Crystal, Space group, Theory, Result
MoSSe, P-3m1, LDA, B_0 64 GPa
CdHgS2, Cm, Stillinger-Weber (force field), VRH shear modulus G 32.22 GPa; Young's modulus E in the Hill approximation 82.90 GPa; VRH Poisson's ratio 0.286; polycrystalline longitudinal sound velocity 4.145 km s⁻¹; aggregate shear-wave velocity V_S 2.268 km s⁻¹; Debye temperature Θ_D from the average sound velocity 257.5 K